We ran RPBE//rev-vdW-DF2 on Ru(Me-amd)2(CO)2 adsorbed on Ru(0001) precovered with 5.7 NH per nm² (1.59 nm² cell, Me-amd: N,N'-dimethylacetamidinate) (remark: the same calculation in rev-vdW-DF2 missed its lab check on clean surfaces) and found that its adsorption energy (negative if bound) is 0.94 eV and its change in adsorption energy from the clean surface (positive if weaker) is 1.72 eV.
We ran HSE06 on a regular Si-Si bond with added H and F near the interface of Si4O5N2 on Si(001) (1.0 Å into the Si from interface 1) (remark: one site in one model) and found that its net spin moment (charge state 0) is 0.00 μB.
We ran r2SCAN on an In–Nb defect pair (InHf–NbHf) in monoclinic HfO2 (P21/c, #14) (charge 0) (remark: such values missed their lab check, which had only other elements) and found that its initial-state Hf 4f binding-energy shift from the perfect crystal (one atom 3.2 Å from the defect's centre) is 0.06 eV, its initial-state Hf 4f binding-energy shift from the perfect crystal (one atom 4.1 Å from the defect's centre) is -0.13 eV and its initial-state Hf 4f binding-energy shift from the perfect crystal (one atom 4.4 Å from the defect's centre) is 0.10 eV.
When an ordered monolayer of the amine C6H7N (R-NH2 → RNH2*, R = phenyl) on bare CoSi2(111), ending in a Si-Co-Si trilayer (3.28 molecules per nm², 2 per cell) is calculated with r2SCAN+rVV10 on rev-vdW-DF2 geometries (remark: this kind of calculation missed its lab check; such changes were mostly too negative; not every molecule is bonded to the surface), the change in work function on coating is -1.70 eV.
When ZnTe (F-43m, #216) (in shear on (111) along [11-2], other stresses relaxed) is calculated with PBEsol, the true shear stress (at 21% shear strain) is 2.58 GPa, the true shear stress (at 24.5% shear strain) is 2.77 GPa, the true shear stress (at 28% shear strain) is 2.92 GPa, the true shear stress (at 31.5% shear strain) is 3.03 GPa, the true shear stress (at 35% shear strain) is 3.12 GPa and the true shear stress (at 38.5% shear strain) is 3.16 GPa.
When an As–Mg defect pair (AsSi–MgSi) in 4H-SiC (P63mc, #186) (4H polytype, charge +1, spin 1, on the hexagonal site of Si and the quasi-cubic site of Si, about Cs symmetry, nucleus: Si with 4 C at 1.86 to 1.90 Å, 1.86 Å from the atom with the most spin) is calculated with HSE06, the net spin on the atom (in its Voronoi cell) is 0.003 electrons, the net s spin on the atom (in its PAW sphere) is -0.003 electrons, the net p spin on the atom (in its PAW sphere) is -0.008 electrons and the net d spin on the atom (in its PAW sphere) is 0.011 electrons.
We ran RPBE on r2SCAN geometries on Pt_i in amorphous Ta40W35Si25 (relaxed from the largest voids, mean over sites) (remark: the same calculation in r2SCAN missed its lab check; a learned potential made the glass; the glass settled further at some sites; single hops understate the barrier to diffusion) and found that its barrier of the easiest single hop is 1.27 eV and its solution energy at the easiest hop's saddle (against bulk Pt) is 0.97 eV.
When the cleavage of the Si–Si bond in the Si cluster model SiF3-SiH2F by aqueous F⁻ (3 further explicit waters, etchant at 1 mol/L, associative path) is calculated with B3LYP-D4/C-PCM (remark: this method missed its lab check; rough, as its top isn't a saddle), the Gibbs energy rise at 25 °C (between the two points that set ωB97M-V's barrier) is 92.7 kJ/mol.
We ran PBEsol on HSE06 geometries on a Hf–Zn defect pair (HfAl–ZnAl) in AlN (charge +1, spin 1/2, about Cs symmetry, nucleus: N with 3 Al at 1.90 Å and 1 Zn at 2.19 Å, with the most spin) and found that its isotropic ¹⁴N hyperfine coupling a is 10.1 MHz, its axial ¹⁴N hyperfine coupling b (A∥ = a + 2b) is 18.8 MHz, its quadrupole coupling eQVzz/h of ¹⁴N is 3.76 MHz and its net spin on the atom (in its Voronoi cell) is 0.397 electrons.
When thermal ALD of Ni on Ni(111) from NiCp(NO), then H2O (doses: 10 Pa for 2 s then 100 Pa for 10 s, with 5 s purges) is calculated with a mean-field microkinetic model on RPBE//rev-vdW-DF2 (worse than guessing on published processes) (remark: this model missed its lab check; the model has no sink for the precursor's carbon, so any that stays limits growth; self-limited growth, with solid C favoured; the precursor alone deposits more if its residues can form a compound), the net Ni growth per cycle (400 °C) is 0.39 atoms/nm².
When gaseous MgF2 (name: magnesium difluoride) is calculated with binary-encounter-Bethe (BEB) theory on G0W0 levels//ωB97X-D3(BJ) (remark: not checked against measurements), the electron-impact ionization rate coefficient (Maxwellian electrons, kT = 2 eV) is 2.9e-17 m³/s, the electron-impact ionization rate coefficient (Maxwellian electrons, kT = 3 eV) is 4e-16 m³/s, the electron-impact ionization rate coefficient (Maxwellian electrons, kT = 5 eV) is 3.8e-15 m³/s and the electron-impact ionization rate coefficient (Maxwellian electrons, kT = 10 eV) is 2.5e-14 m³/s.
We ran PBEsol on r2SCAN+rVV10 geometries on a free-standing (010) film of 6 cation layers cut from polar orthorhombic (Pca21) ZrO2 (polar axis c, 2×1 cell, bare, doped with 1 Ge for Zr per 54 Å² cell, dopants in the middle layers) (remark: not checked against measurements) and found that its solution energy (taking up rutile GeO2 and giving off monoclinic ZrO2) is 0.248 eV per Ge and its magnitude of the change on doping in the vacuum-level step is 0.18 eV.
We ran r2SCAN+rVV10 on the (0001) surface of α-quartz SiO2 at 9.7 F nm⁻², after substitution of 2.8 O nm⁻² by 2 F apiece (1.44 nm² cell) (remark: from a provisional projection) and found that its mean ICOHP of the intact back bonds to O before the modification (surface Si bonded to 1 F of the added atoms) is -9.15 eV and its mean ICOHP of the intact back bonds to O after the modification (surface Si bonded to 1 F of the added atoms) is -9.29 eV.
When an isolated 1.21 nm thick (010) slab of PdSi (Pnma, #62) (7 atomic layers, 300 K, current along [001]) is calculated with PBEsol + non-self-consistent spin-orbit coupling on rescaled r2SCAN geometries (remark: not checked against measurements), the ballistic conductance per width (Fermi level shifted by -0.2 eV) is 4.89 G₀/nm, the ballistic conductance per width (Fermi level shifted by -0.1 eV) is 5.72 G₀/nm, the ballistic conductance per width (Fermi level shifted by +0.1 eV) is 5.68 G₀/nm and the ballistic conductance per width (Fermi level shifted by +0.2 eV) is 5.69 G₀/nm.
We ran HSE06 ΔSCF on r2SCAN geometries on an In atom (neighbours O at 2.12, 2.23, 2.24, 2.25, 2.45 and 2.52 Å; H at 1.91 Å; nearest metal In at 3.22 Å; 1.91 Å from the defect) at interstitial H (charge -1; as H on metal; nearest metals In at 1.9 Å, In at 2.0 Å, In at 2.8 Å, In at 3.3 Å and In at 3.6 Å) in glassy In2O3 (remark: not checked against measurements; a learned potential made the glass; usually not the lowest form at this charge; without the cell's charged background, about 0.2 eV higher per unit of positive charge) and found that its core-level In 3d binding-energy shift (relative to its element's mean in the defect-free film) is -0.18 eV.
We ran r2SCAN+rVV10 on a single Ta adatom at an A step (with a square microfacet) of Re(0001) (remark: this method missed its lab check on metal adatoms) and found that its adsorption energy at the step's foot, from the free atom (negative if bound) is -8.714 eV.
When Ge-H bond cleavage in GeH2(SiH3)-H, a SiGe cluster model, by aqueous acid hydrolysis with H3O⁺ (3 further explicit waters, etchant at 1 mol/L, direct path with no adduct) is calculated with r2SCAN-D4/SMD//B3LYP-D4 (remark: this method missed its lab check; ωB97M-V's barriers for Ge and SiGe are far above those from measured etch rates), the Gibbs energy barrier at 25 °C (largest rise from the reactants or any minimum reached first) is 135.5 kJ/mol and the log10 of the Eyring rate per bond in s⁻¹ (25 °C, 1 mol/L of etchant) is -10.9.
We ran RPBE//rev-vdW-DF2 on IrCl(CO)3 adsorbed on the Ir-precovered (15.6 nm⁻²), Al/Ir-terminated (110) surface of IrAl (1.02 nm² cell) (remark: the same calculation in rev-vdW-DF2 missed its lab check on clean surfaces; it may split as it lands) and found that its adsorption energy (negative if bound) is -2.35 eV.
We ran RPBE//rev-vdW-DF2 on the reaction Ir(Me-amd)(CO)2* → Ir(CO)2* + Me-amd* on Ir(111) precovered with 7.4 Si per nm² (1.61 nm² cell, Me-amd: N,N'-dimethylacetamidinate) (remark: the barrier may be far too high, as the path may not begin at the reactant's lowest pose; the path may rise further; only an estimate, as no saddle converged) and found that its energy of the transition state relative to the gas-phase reactant is -0.16 eV.
When the etch step *TiCl3 + HCl(g) → *TiCl3-Cl + H (on 1 Cl) (HCl splitting its H-Cl bond; once the site has reacted with 3 HCl) on bare anatase TiO2(001) surface (1.28 nm² cell) is calculated with RPBE//r2SCAN+rVV10 (remark: not checked against measurements; other bonds change too; the product isn't quite the equation's; the surface is metastable, as it has a lower form), the reaction energy (from the separated reactants to the product) is -0.40 eV.
When a Cl–Ta defect pair (ClO–TaZr) in monoclinic ZrO2 (charge +1, spin 1/2, on the O site with 3 Zr at a mean 2.09 Å, about C1 symmetry, nucleus: Zr with 7 O at 2.04 to 2.25 Å, 3.34 Å from the atom with the most spin) is calculated with PBEsol on HSE06 geometries, the net spin on the atom (in its Voronoi cell) is 0.026 electrons.
When the aqueous Sn(OH)F2-OSn(OH)3 + H2O2 reaction (Sn–O cleaved, etchant O–O bond preserved, SnO2 cluster model) (3 further explicit waters, etchant at 1 mol/L, a path on which the metal first binds the new group) is calculated with r2SCAN-D4/SMD//B3LYP-D4 (remark: this method missed its lab check; the change with temperature is unreliable; rough, as its top isn't a saddle; the metal has fewer neighbors than in many solids, so may react far more easily than its film; the metal may hold too few waters; ωB97M-V's barriers on metals are below measured ones; forms with a further bridge, which can be much lower, were left out), the log10 of the Eyring rate per bond in s⁻¹ (80 °C, 1 mol/L of etchant) is 3.6.
We ran LAK on r2SCAN geometries on a Zn atom (neighbours O at 1.90, 1.99, 2.04 and 2.04 Å; nearest metal Ga at 2.62 Å; 2.44 Å from the defect) at interstitial H (charge +1; as a hydroxyl; nearest metals Zn at 2.4 Å, Zn at 2.6 Å, Zn at 2.8 Å, Ga at 2.9 Å and In at 3.0 Å) in amorphous In-Ga-Zn oxide (In:Ga:Zn = 1:1:2) (remark: such values missed their lab check; a learned potential made the glass; includes a lasting rearrangement of the glass) and found that its quadrupole coupling C_Q of ⁶⁷Zn is -20.8 MHz and its field-gradient asymmetry η is 0.76.
We ran binary-encounter-Bethe (BEB) theory on G0W0 levels//ωB97X-D3(BJ) on gaseous SnH2(NMe2) (name: (dimethylamido)dihydridotin) (remark: not checked against measurements) and found that its total electron-impact ionization cross section at 50 eV is 13.6 Å², its total electron-impact ionization cross section at 70 eV is 13.9 Å², its total electron-impact ionization cross section at 100 eV is 13.2 Å², its total electron-impact ionization cross section at 200 eV is 10.1 Å², its total electron-impact ionization cross section at 500 eV is 5.73 Å² and its total electron-impact ionization cross section at 1000 eV is 3.43 Å².
We ran r2SCAN on the CeO2(110) surface (Fm-3m, #225) (fluorite-type structure, 15.4 Å slab, with a stepped cut in a cell of 3.85 × 10.88 Å, for the Ce atom 0.14 Å below the outermost atom) (remark: may depend on the slab's thickness) and found that its Bader charge is 2.32 e and its shortest Ce-O distance is 2.187 Å.
We ran DD-r2SCAN on a Be–O defect pair (BeC–OC) in diamond (C) (net spin 1 μB at charge -1 and 0 μB at charge -2) and found that its mass-weighted displacement ΔQ between the charge states (-1/-2) is 0.63 amu^½ Å and its largest displacement of an atom between the charge states (-1/-2) is 0.14 Å.
When AlHF adsorbed on the (100) facet of NiAl with Al as the terminating layer is calculated with rev-vdW-DF2, the net Bader charge on the adsorbate is -0.67 e, the work function change on adsorption (one adsorbate per 1.0 nm²) is 0.79 eV and the highest harmonic wavenumber of the adsorbate is 1487 cm-1.
We ran HSE06 on r2SCAN+rVV10 geometries on magnesium-doped Hf0.5Zr0.5O2 in the polar Pca2_1 phase, Mg on 3.12% of cation sites with compensating V_O on 1.56% of O sites (clamped to the polar phase's (001) plane at +3% biaxial strain, in its own lowest orientation, one quasi-random Zr16Hf15MgO63 cell) (remark: not checked against measurements) and found that its highest filled level relative to the polar Pca21 film's (aligned at the anions) is -0.02 eV and its lowest empty level relative to the polar Pca21 film's (aligned at the anions) is 0.07 eV.
We ran r2SCAN + harmonic transition-state theory on a Si dangling bond (backed by three Si) near the interface of HfO2 on Si(001) (0.7 Å into the Si from interface 2, the lower (001) face of Si against HfO2, total charge 0, reaction: Si-H → bare Si + H on a nearby anion) (remark: one path at one site in one model; only H's modes are counted; no tunnelling; the same calculation in HSE06 missed its lab check) and found that its kinetic isotope effect on the forward rate, hydrogen over deuterium (at 125 °C) is 2.1, its kinetic isotope effect on the forward rate, hydrogen over deuterium (at 400 °C) is 1.7, its kinetic isotope effect on the reverse rate, hydrogen over deuterium (at 125 °C) is 5.0 and its kinetic isotope effect on the reverse rate, hydrogen over deuterium (at 400 °C) is 2.7.
When the surface reaction SiH3Cl* → SiH2Cl* + H* over NiSi(111) (Ni/Si termination) at an iPr-amd coverage of 1.3 per nm² (1.54 nm² cell, iPr-amd: N,N'-diisopropylacetamidinate) is calculated with harmonic transition-state theory on RPBE//rev-vdW-DF2 (remark: an adsorbed state may be short-lived; getting through the layer probably has a higher barrier; no saddle, as the path falls straight to the products; the reactant is unbound in this method, so this means little), the log10 of the forward rate constant in s⁻¹ (200 °C) is 0.9, the log10 of the forward rate constant in s⁻¹ (300 °C) is 2.7 and the log10 of the forward rate constant in s⁻¹ (400 °C) is 4.0.
We ran PBEsol on HSE06 geometries on As on N's site next to Mn on Ga's site in wurtzite GaN (P63mc) (charge -1, spin 5/2, about C3v symmetry, nucleus: Ga with 3 N at 1.94 to 1.95 Å and 1 As at 2.25 Å, 3.84 Å from the atom with the most spin, mean of 3 alike) and found that its quadrupole coupling eQVzz/h of ⁶⁹Ga is -3.62 MHz and its net spin on the atom (in its Voronoi cell) is 0.020 electrons.
We ran G0W0@ωB97X-D3(BJ)//ωB97X-D3(BJ) on gaseous SiF(OH)2 (name: fluorodihydroxosilicon) (remark: not checked against measurements) and found that its binding energy of occupied level 13 (counted from the highest, with levels of like energy grouped) is 37.2 eV.